Simulation summary

crystal & space group & case & functional & remark & result \\
\hline
single hafnium adatom at a close-packed step of V(110) & - & - & transition-state theory on RPBE with PBEsol's prefactor & the same calculation in r2SCAN+rVV10 missed its lab check on barriers; the program warned about an electronic state; the prefactor is assumed, and may be tenfold off & rate per path of descending the step by exchange (25 °C) 1.3e+07 s⁻¹; rate per path of descending the step by exchange (100 °C) 1.3e+08 s⁻¹; rate per path of descending the step by exchange (250 °C) 1.9e+09 s⁻¹; rate per path of descending the step by exchange (400 °C) 8.1e+09 s⁻¹ \\
Ru(0001)/amorphous SiO$_2$/Ru(0001) with an excess of 1.1 O atoms nm⁻² & - & Si atom (bonded to 3 O at 1.63 to 1.68 Å and 1 N at 1.65 Å; bonded to the added N; 4.6 Å into the amorphous SiO2 from the electrode's outer plane) at N on O's site (4.4 Å into the amorphous SiO2 from the electrode's outer plane) in a stack & r2SCAN ΔSCF & atoms' shifts narrowly missed their lab check; one small model of the interface; the shift's zero is unsure by a few tenths of an eV; the frozen core made Si's shifts 12% too large in test molecules & core-level Si 2p binding-energy shift (relative to the mean line 3 to 5.5 Å from the metal in the amorphous SiO2 without the defect) -2.74 eV \\
the aqueous reaction H14N6Si4 (SMILES N[Si]1(N)N[SiH2]N[SiH2]N[SiH2]N1) + H2O → Si(OH)(NH2)2(NHSiH2NHSiH2NHSiH2NH2) & - & undissociated molecules at 1 mol/L in pure water, no explicit solvent & PBE0-D3(BJ)/SMD//B3LYP-D4 & checked against only a few measurements & Gibbs energy of reaction at 25 °C -22.6 kJ/mol \\
all-amorphous Al$_2$O$_3$-on-InGa$_3$Zn$_2$O$_8$ stack & - & Al atom (bonded to 4 O at 1.71 to 1.86 Å; 1.9 Å from the defect's centre; 0.4 Å into the amorphous InGa3Zn2O8 from the interface) at N on O's site with added H (charge +6; 1.6 Å into the amorphous InGa3Zn2O8 from the interface) in a stack & HSE06 ΔSCF & atoms' shifts narrowly missed their lab check; one small model of the interface; includes a wider rearrangement of the stack; an unsure alignment; the frozen core made Al's shifts 12% off in test molecules; includes this model's interface dipole & core-level Al 2p binding-energy shift (relative to the mean line inside the amorphous Al2O3 without the defect) 1.43 eV \\
Y/H co-substituted polar orthorhombic HfO$_2$, Y at 3.12% of the cation sublattice and H at 1.56% of the anion sublattice & - & stress-free, one quasi-random Hf31YO63H cell, uniform polarization reversal with the polar and spacer layers swapping roles & r2SCAN+rVV10 & another path to the same state is lower & volume per cation site (at the transition state) 35.32 Å³; computed band gap (at the transition state) 5.26 eV \\
a-SiO$_2$ with an areal fluorine density of 4.1×10¹⁴ cm⁻² & - & ligand transfer F* + CCl4 → Cl* + CFCl3, which hands Cl to a top Si atom (originally bonded to 3 O and 1 F), 1.45 nm² cell & rev-vdW-DF2//r2SCAN+rVV10 & not checked against measurements; one patch of a glass that a learned potential made; the surface is metastable, as it has a lower form & adsorption energy before reaction (negative if bound) -0.42 eV; reaction energy (from the separated reactants to the separated products) 0.36 eV; reaction energy (from the separated reactants to the adsorbed products, before desorption) 0.31 eV; desorption energy of the gaseous product 0.04 eV \\
bound adduct of Al(N(CH$_3$)$_2$)3 and H that precedes the gas-phase abstraction to Al(CH$_3$NCH$_2$)(N(CH$_3$)$_2$)2 + H$_2$ & - & doublet & ωB97X-D3(BJ) & - & entropy at 298 K and 1 bar relative to the separated reactants -94.2 J/(mol K); Al-H distance (additional bond between the two reactants) 1.60 Å; Al-H Mayer bond order (additional bond between the two reactants) 0.97; total Hirshfeld charge on the first reactant's atoms 0.19 e; net spin population on the first reactant's atoms 1.00 \\
MFM capacitor at V = 0 (film: Pca21 Hf$_{0.5}$Zr$_{0.5}$O$_2$ (001), both electrodes: TiN (111) with N termination) & - & 8 cation planes thick, ordered alloy, rock-salt TiN strained to fit the film, abrupt single-domain model, polarization counted from cubic fluorite, with 1/2 O added for each outermost cation at its top interface, polarized toward the top interface & LDA on r2SCAN+rVV10 geometries & not checked against measurements; an electrode reconstructed; an electrode reconstructed in the reference capacitor; includes any change in the interface's reconstruction & energy change from the stoichiometric interface (relative to O2 at 0 K, uncorrected) -1.46 eV per O added \\
ordered Ga$_{0.25}$Al$_{0.75}$P & P-43m & Rh$_{\mathrm{Al}}$, an ordered alloy & HSE06 & - & distance from the Rh atom to its nearest neighbour, P (charge +2) 2.27 Å; displacement of the Rh atom from the lattice site (charge +2) 0.01 Å; distance from the Rh atom to its nearest neighbour, P (charge +1) 2.28 Å; displacement of the Rh atom from the lattice site (charge +1) 0.08 Å; distance from the Rh atom to its nearest neighbour, P (charge 0) 2.32 Å; displacement of the Rh atom from the lattice site (charge 0) 0.00 Å \\
gas-phase ligand-exchange reaction SnCl$_2$ + SiH$_2$Cl$_2$ → SnHCl + SiHCl$_3$ & - & - & CCSD(T)//ωB97X-D3(BJ) & not checked against measurements & reaction enthalpy at 298 K 56.3 kJ/mol \\
interstitial N$_2$ molecule in amorphous In-Ga-Zn oxide (In:Ga:Zn = 3:1:2) & - & mean over sites beside voids & DD-PBE0 + transition-state theory with r2SCAN prefactors & a learned potential made the glass; not checked against measurements; a lower hop is often missed; one hop doesn't show how mobile it is & log10 of the lowest-barrier hop's rate per second (charge 0, N2 moves to another place, at 100 °C) -10.4; log10 of the lowest-barrier hop's rate per second (charge 0, N2 moves to another place, at 250 °C) -3.9; log10 of the lowest-barrier hop's rate per second (charge 0, N2 moves to another place, at 400 °C) -0.3 \\
gaseous SnCl(OMe) & - & name: chloro(methoxo)tin & G0W0@ωB97X-D3(BJ)//ωB97X-D3(BJ) & - & binding energy of occupied level 1 (counted from the highest, with levels of like energy grouped) 10.1 eV \\